DFT results

crystal & space group & system & functional & remark & result \\
\hline
HgIrCl$_{6}$ & No. 5 & nanosheet, 1 layer thick & vdW-DF-cx & - & formation energy -0.68 eV/atom \\
Fe$_{2}$CoPd$_{3}$ & No. 123 & (110) slab, 3.7 Å slab & vdW-DF-C09 & - & density of states within about 0.2 eV of the Fermi level 1.234 states/eV per atom; spin polarisation near the Fermi level -74.63 %; largest spin moment on one atom 3.165 μB \\
CaMg$_{14}$Hf & No. 187 & point defect Sn$_\text{Mg}$ (next to 2 Ca and 10 Mg), substitution level 1/28 & r2SCAN+SOC & - & density of states within about 0.4 eV of the Fermi level 0.490 states/eV per atom \\
CaPd2GaGe & P4/nmm & - & PET-OMAD-S (machine-learned potential) & - & formation energy -0.75 eV/atom \\
CoSb$_{2}$O$_{3}$Br$_{2}$ & No. 2 & nanosheet, 2L & r2SCAN+rVV10 & not the ground state & net magnetic moment 0.38 μB/atom \\
LaGa3 & C2/m & - & GGA-PBEsol & - & elastic Debye temperature 326.2 K \\
AsP & No. 166 & nanosheet, 1 layer thick & BEEF-vdW & - & cleavage energy 0.12 J/m2 \\
CoC$_{4}$N$_{2}$H$_{4}$Cl$_{2}$ & No. 65 & nanosheet, 2L & PBEsol+DMFT & - & theoretical band gap 1.55 eV \\
LaHBr$_{2}$ & No. 194 & - & DFT-LDA & - & theoretical smallest direct gap 3.624 eV \\
Fe$_{3}$Co$_{2}$Pt & No. 164 & - & GGA-PBEsol & - & elastic constant C44 28.80 GPa; largest spin moment on one atom 2.793 μB \\
Ba$_{2}$Se$_{3}$ & No. 36 & (010) slab, 8.8 Å slab & r2SCAN meta-GGA & - & theoretical band gap 1.87 eV \\
Hf$_{5}$N$_{4}$ & No. 166 & (10-11) slab, 11.0 Å slab & rev-vdW-DF2 & doubtful: it includes the strain energy of another functional's geometry & surface energy 2.38 J/m2 \\